First-principles data

We ran LAK on r2SCAN geometries on an O atom (bonded to 1 In, 1 Ga and 1 Zn; 3.34 Å from the defect) at interstitial H (charge -1; as H on metal; nearest metals Zn at 1.8 Å, In at 2.0 Å, In at 2.4 Å, Ga at 2.7 Å and Ga at 2.7 Å) in melt-quenched amorphous InGaZnO4 (quench rate 3 K/ps) (remark: such values missed their lab check; a learned potential made the glass; usually not the lowest form at this charge) and found that its ¹⁷O C_Q is 4.26 MHz.